First-principles data

Compound; Symmetry; Theory; Remark; Theoretical energy band gap [eV]; experiment
In₄N₆SnZn; P2₁; hybrid DFT (HSE06); -; 0.91; -
Sb₂SiZn; I-42d; hybrid DFT (HSE06); -; 1.15; -
GaO₆Sb₃; P2₁/c; r²SCAN+rVV10; -; 2.53; -
Co₂GeO₈PPbTl; P2₁; r²SCAN+U; -; 3.13; -
Ba2NbO4; I4/mmm; DFT (r2SCAN); -; 0.00; -
GeSbSe; Pnna; HSE06+D3; -; 1.46; -
CoNiPSi; Pmc2₁; DFT (r2SCAN); -; 0.00; -
W2Si3O12; C2/c; DFT (r2SCAN); -; 3.74; -
CuF₆V; P-1; hybrid DFT (HSE06); -; 3.41; -
pyrochlore neodymium stannate; -; hybrid DFT (HSE06); 4f levels left out; 4.44; band gap = 3.5 eV (pyrochlore)
Cs2SnSi3As6; C2/c; hybrid DFT (HSE06); -; 1.15; -
Ge₄MgTe₂; R-3m; HSE06+D3; -; 0.00; -
BrCaPrSi; R3m; hybrid DFT (HSE06); 4f levels left out; 0.94; -
silver tantalate (AgTaO₃); R-3c; G0W0 with spin-orbit coupling; -; 3.59; -
NiO₃Pt; C2/m; r²SCAN+U; -; 1.50; -
GeMgRb₂Te₄; C2/c; hybrid DFT (HSE06); -; 1.32; -